DFT results

According to r2SCAN, 1:2 ordered perovskite barium zinc tantalum oxide (10-12) has an ionization potential (IP) of 5.77 eV.

According to r2SCAN, the (110) surface of ScRu8Si7 (Pm-3m) (slab: large) has a r²SCAN adsorption energy of C of 2.22 eV, a r²SCAN adsorption energy of O of -0.78 eV and a r2SCAN-calculated ΔΔE_ads(C − O) of 3.01 eV.

According to HSE06+D3, Cu2LiPS4 (#62) has a volume per atom of 17.7 Å3/atom.

At the HSE06 level, Mg14GeTe16 (Cmm2) shows a calculated bandgap of 1.52 eV.